With r2SCAN, we obtain for an In atom (bonded to 6 O; 2.64 Å from the defect) at interstitial H (charge -1; as a hydroxyl; nearest metals Ga at 2.4 Å, Ga at 2.4 Å, In at 2.6 Å, In at 2.7 Å and In at 2.9 Å) in non-crystalline InGaZnO4 formed by cooling at 3 kelvin per picosecond (remark: such values missed their lab check, which had only other elements; a learned potential made the glass; metals trap two of the electrons, and in HSE06 such forms are almost never as stable as charge +1; the sign means little, as η is near 1) a quadrupole coupling constant C_Q of ¹¹⁵In of -272 MHz and an electric field gradient asymmetry parameter of 0.95.
Calculations on an In atom (bonded to 4 O; to 5 O without the defect; 3.51 Å from the defect) at an O vacancy holding two H (charge 0; as two H on metals; the missing O was bonded to 2 In, 1 Ga and 1 Zn; nearest metals In at 1.6 Å, Ga at 1.8 Å, Zn at 2.7 Å, In at 3.3 Å and Ga at 3.8 Å) in a-In–Ga–Zn–O with cation ratio In:Ga:Zn = 1:3:2 with LAK on r2SCAN geometries (remark: such values missed their lab check, which had only other elements; a learned potential made the glass; the structure isn't a minimum in HSE06; includes a lasting rearrangement of the glass) yield a quadrupole coupling constant C_Q of ¹¹⁵In of -131 MHz.
Calculations on an In atom (bonded to 5 O; 3.23 Å from the defect) at an O vacancy holding two H (charge +2; as one H on metal and a hydroxyl; the missing O was bonded to 3 In; nearest metals In at 2.1 Å, In at 2.1 Å, In at 2.3 Å, In at 3.4 Å and In at 3.6 Å) in a-In-Zn-O (cation ratio In:Zn = 5:1) with HSE06 on r2SCAN geometries (remark: such values missed their lab check, which had only other elements; a learned potential made the glass; includes a lasting rearrangement of the glass) yield a quadrupole coupling constant C_Q of ¹¹⁵In of 161 MHz.
With LAK on r2SCAN geometries, we obtain for an In atom (bonded to 5 O; to 6 O without the defect; 2.50 Å from the defect) at an O vacancy (charge +2; the missing O was bonded to 4 In and 1 Ga; nearest metals Ga at 2.2 Å, In at 2.2 Å, In at 2.4 Å, In at 2.5 Å and In at 2.6 Å) in amorphous In-Ga oxide (In:Ga = 3:1) (remark: such values missed their lab check, which had only other elements; a learned potential made the glass; includes a lasting rearrangement of the glass) a quadrupole coupling constant C_Q of ¹¹⁵In of -67 MHz.